Calculated properties

DFT (PBEsol) run on BiUTaO₆ (No. 2) finished: energy of formation = -2.53 eV per atom
DFT (r2SCAN) run on ScHf₂NbAu₂ (No. 123) finished: energy of formation = -0.47 eV per atom
DFT (r2SCAN) run on FeCo₃Rh₄ (No. 229) finished: energy of formation = -0.06 eV per atom
r2SCAN+U run on Sc₂V₃F₁₅ (No. 25) finished: energy of formation = -3.61 eV per atom
r2SCAN+U run on KMnO₂ (No. 33) finished: energy of formation = -1.82 eV per atom
r2SCAN+rVV10 run on Cs2CuHg2O4 (P2/m) finished: energy of formation = -0.93 eV per atom
DFT (r2SCAN) run on BiV₂O₆ (No. 12) finished: energy of formation = -2.23 eV per atom
DFT (r2SCAN) run on W₂Be₂Si (No. 139) finished: energy of formation = 0.43 eV per atom